Calculated properties

EAM (force field) run on tetragonal PtCo3 (I4/mmm, No. 139) finished: polycrystalline shear modulus in the Voigt-Reuss-Hill approximation = 54.17 GPa, aggregate Young's modulus Y (VRH) = 148.8 GPa, c11 = 232.8 GPa, c12 = 174.9 GPa, c13 = 179.3 GPa, c33 = 226.0 GPa
PET-OMat-S (machine-learned potential) run on cubic dipalladium silicide (Pd2Si) (Fm-3m, No. 225) finished: polycrystalline shear modulus in the Voigt-Reuss-Hill approximation = 35.36 GPa, aggregate Young's modulus Y (VRH) = 98.66 GPa, highest Γ-point phonon frequency of the simulation cell = 307.1 cm⁻¹, ν_H = 0.395, longitudinal wave velocity of the polycrystalline aggregate = 4.894 km/s, polycrystalline transverse sound velocity = 2.037 km/s
PET-OMat-S (machine-learned potential) run on PbMgSeTe (P63mc) finished: polycrystalline shear modulus in the Voigt-Reuss-Hill approximation = 8.09 GPa, aggregate Young's modulus Y (VRH) = 22.08 GPa, c11 = 47.13 GPa, c12 = 26.00 GPa, c13 = 13.70 GPa, c33 = 46.44 GPa
DFT-PBEsol run on wurtzite mercury(II) telluride finished: polycrystalline shear modulus in the Voigt-Reuss-Hill approximation = 13.69 GPa, aggregate Young's modulus Y (VRH) = 37.01 GPa, c11 = 60.97 GPa, c12 = 35.55 GPa, c13 = 27.00 GPa, c33 = 72.58 GPa [measured: HgTe (F-43m): shear modulus 14.6 GPa (290 K, Hill average from single-crystal stiffnesses), Young's modulus 39.4 GPa (290 K, Hill average from single-crystal stiffnesses)]
PET-OMAD-S (machine-learned potential) run on cubic InCdZr6 (Pm-3, No. 200), 1 + 1 superlattice finished: polycrystalline shear modulus in the Voigt-Reuss-Hill approximation = 38.45 GPa, aggregate Young's modulus Y (VRH) = 101.8 GPa, highest Γ-point phonon frequency of the simulation cell = 202.8 cm⁻¹, ν_H = 0.324, longitudinal wave velocity of the polycrystalline aggregate = 4.441 km/s, polycrystalline transverse sound velocity = 2.265 km/s
DFT-r2SCAN run on monoclinic SiGeS4 (Pc, No. 7), 2 + 2 superlattice finished: polycrystalline shear modulus in the Voigt-Reuss-Hill approximation = 19.07 GPa, aggregate Young's modulus Y (VRH) = 46.34 GPa, ν_H = 0.215, longitudinal wave velocity of the polycrystalline aggregate = 4.384 km/s, polycrystalline transverse sound velocity = 2.642 km/s, Debye temperature from elastic constants = 305.0 K
MACE-MPA-0 (machine-learned potential) run on Ag2AlGaO4 (R-3m), 1 + 1 superlattice finished: polycrystalline shear modulus in the Voigt-Reuss-Hill approximation = 61.35 GPa, aggregate Young's modulus Y (VRH) = 161.6 GPa, c11 = 240.7 GPa, c12 = 85.87 GPa, c13 = 66.64 GPa, c33 = 438.1 GPa
PET-OMat-S (machine-learned potential) run on tetragonal Pt4Fe2WMo (P4/mmm, No. 123), 1 + 1 superlattice finished: polycrystalline shear modulus in the Voigt-Reuss-Hill approximation = 111.9 GPa, aggregate Young's modulus Y (VRH) = 286.7 GPa, c11 = 430.4 GPa, c12 = 61.79 GPa, c13 = 159.4 GPa, c33 = 345.4 GPa